| Crystal | Symmetry | System | Theory | Remark | Result |
|---|---|---|---|---|---|
| α-Al2O3 | R-3c | La on Al's site next to interstitial H, charge -1, atom: Al with 1 H at 1.70 Å and 6 O at 1.85 to 2.20 Å, 1.7 Å from the defect | r²SCAN ΔSCF | such values missed their lab check, which had only other elements | ΔEB(Al 2p) relative to the perfect crystal -0.55 eV; initial-state Al 2p binding-energy shift with respect to the pristine crystal -0.34 eV; screening contribution to the Al 2p binding-energy shift with respect to the pristine crystal -0.21 eV |
| wurtzite AlN | P63mc | Cl on N's site, charge +2, atom: Al with 3 N at 1.82 to 1.83 Å and 1 Cl at 2.29 Å, 2.3 Å from the defect | PBEsol ΔSCF on r²SCAN geometries | such values missed their lab check, which had only other elements | ΔEB(Al 2p) relative to the perfect crystal 1.49 eV |
| single-layer WSe2 with an amorphous Al2O3 overlayer | - | Al atom (bonded to 6 O at 1.84 to 2.04 Å; 6.1 Å into the amorphous Al2O3 from the interface) in a stack | r²SCAN ΔSCF on HSE06+D3(BJ) geometries | atoms' shifts narrowly missed their lab check; one small model of the interface; the frozen core made Al's shifts 12% off in test molecules | Al 2p core-level shift with respect to the mean binding energy in the a-Al2O3 interior -0.28 eV |
| amorphous InGaZnO4 with an amorphous Al2O3 overlayer | - | Al atom (bonded to 4 O at 1.76 to 1.81 Å; 3.1 Å from the defect's centre; 1.2 Å into the amorphous Al2O3 from the interface) at an O vacancy (charge 0; 2.0 Å into the amorphous Al2O3 from the interface) in a stack | r²SCAN ΔSCF on HSE06 geometries | atoms' shifts narrowly missed their lab check; one small model of the interface; includes a wider rearrangement of the stack; the frozen core made Al's shifts 12% off in test molecules; not converged with the cell's size | Al 2p BE shift (reference: mean peak position inside the amorphous Al2O3, defect absent) 0.39 eV |
| amorphous Al2O3 with an amorphous ZrO2 overlayer | - | Al atom (bonded to 3 O at 1.84 to 1.86 Å and 1 Zr at 3.18 Å; 1.6 Å from the defect's centre; 0.2 Å into the amorphous ZrO2 from the interface) at an O vacancy (charge 0; 1.7 Å into the amorphous ZrO2 from the interface) in a stack | HSE06 ΔSCF | atoms' shifts narrowly missed their lab check; one small model of the interface; the frozen core made Al's shifts 12% off in test molecules; includes this model's interface dipole | Al 2p BE shift (reference: mean peak position inside the amorphous Al2O3, defect absent) -0.66 eV |
| Al2O3/GaN(0001) interface | - | Al atom (bonded to 4 O at 1.81 to 1.95 Å and 1 N at 1.94 Å; 1.0 Å into the amorphous Al2O3 from the interface at the N face (000-1) of GaN) in a stack | HSE06 ΔSCF | atoms' shifts narrowly missed their lab check; one small model of the interface; the glass has partly ordered; the frozen core made Al's shifts 12% off in test molecules | Al 2p core-level shift with respect to the mean binding energy in the a-Al2O3 interior 0.01 eV |
| Mo(110)/amorphous Al2O3/Mo(110) with an excess of 6.2 O atoms nm⁻² | - | Al atom (bonded to 6 O at 1.87 to 2.09 Å; bonded to the added O; 3.3 Å into the amorphous Al2O3 from the electrode's outer plane) at interstitial O (3.5 Å into the amorphous Al2O3 from the electrode's outer plane) in a stack | LAK ΔSCF on r²SCAN geometries | atoms' shifts narrowly missed their lab check; one small model of the interface; the stack has a lower, rebuilt form; includes a wider rearrangement of the stack; the shift's zero is unsure by a few tenths of an eV; the frozen core made Al's shifts 12% off in test molecules | Al 2p core-level shift relative to the mean binding energy 3 to 5.5 Å from the metal in defect-free amorphous Al2O3 -0.20 eV |
| amorphous InGaZn4O7 with an amorphous Al2O3 overlayer | - | Al atom (bonded to 5 O at 1.83 to 1.94 Å; 3.7 Å from the defect's centre; 3.6 Å into the amorphous Al2O3 from the interface) at an O vacancy with added 2 H (charge +2; 0.1 Å into the amorphous Al2O3 from the interface) in a stack | PBEsol ΔSCF on HSE06 geometries | atoms' shifts narrowly missed their lab check; one small model of the interface; includes a wider rearrangement of the stack; atoms move off their sites; the frozen core made Al's shifts 12% off in test molecules | Al 2p core-level shift (CLS) referenced to the same atom in the defect-free cell 1.29 eV; initial-state part of the defect-induced Al 2p BE shift (same atom, with vs. without the defect) 1.19 eV; core-hole screening contribution to the Al 2p shift with respect to the same atom in the absence of the defect 0.10 eV |